Simulation summary

| Compound | Space group | Functional | Remark | Energy of mixing from Mg2ZnO3 and Cd2ZnO3 in the P-3m1 structure [meV/atom] |
|---|---|---|---|---|
| Cd1 Mg1 O3 Zn1 | P3m1 | GGA-PBEsol | doubtful: the cell and its end members may not have kept one structure | 20.24 |